First-principles data

Co3GaPb2(30-31) surface (space group #191) | r2SCAN meta-GGA | γ_surf: 0.6 J/m²
Nb5Co (space group #65) | r2SCAN meta-GGA | net magnetic moment μ: 0.0 μB per atom
Co3InN (space group Pm-3m) | r2SCAN meta-GGA | net magnetic moment μ: 0.7 μB per atom
Zr2Ta2C3 (space group C2/m) | r2SCAN meta-GGA | E_form: -0.9 eV atom⁻¹
ordered Ge0.125Si0.875(311) surface (space group #215) | r2SCAN+rVV10 | semilocal EA: 4.42 eV | semilocal ionisation potential IP = E_vac − EV: 4.95 eV
Ba7Bi3O2 (space group #139) | r2SCAN meta-GGA | ρ: 6.30 g cm⁻³ | energy relative to competing phases: 28 meV/atom | E_coh per atom: 3.93 eV atom⁻¹ | density of states at the Fermi energy: 0.38 per eV per atom
Na3Mg2SbS6 (space group #12) | r2SCAN meta-GGA | hole polaron level above the VBM: 0.87 eV | self-trapping energy EST of a hole: 0.26 eV
SrTm2O4 (space group #62) | HSE06 hybrid DFT (remark: 4f levels left out) | theoretical min. direct gap: 5.38 eV | theoretical E_gap with SO coupling: 5.36 eV
LiAuS (space group Fddd) | r2SCAN+rVV10 | shear elastic modulus: 13 GPa | elastic modulus: 35 GPa
Ca12Ga14O33 (space group I-4) | the study of doping limits (r2SCAN, against HSE06's band edges) | E_pin(p-type) − E_VBM: 1.37 eV
Ag2ZnSnS4 (space group #121) | HSE06 hybrid DFT | theoretical bandgap: 1.4 eV
W5N6 (space group #193) | r2SCAN+rVV10 | net magnetic moment μ: 0.0 μB per atom
Li2CuSn (space group Fm-3m), (311) surface | r2SCAN meta-GGA (remark: perhaps lowered by a distortion) | γ_surf: 0.6 J/m²
Hf11N12 (space group #2) | r2SCAN+rVV10 | B0: 269 GPa
CaCoOTe (space group #186) | r2SCAN+rVV10 | ρ: 4.97 g cm⁻³ | energy relative to competing phases: 157 meV/atom | E_coh per atom: 4.70 eV atom⁻¹
YTiSbO6 (space group #163) | HSE06 hybrid DFT | theoretical bandgap: 4.8 eV